First-principles data

crystal	case	method	mean Born effective charge of Hf [e]	mean Born effective charge of Zr [e]	mean Born effective charge of O [e]	mean Born effective charge of Se [e]
Hf0.5Zr0.5O2 in the monoclinic P21/c phase, anion-doped with Se on 1.56% of anion sites	stress-free, one quasi-random Hf16Zr16O63Se cell	r2SCAN+rVV10	5.17	5.29	-2.63	-1.71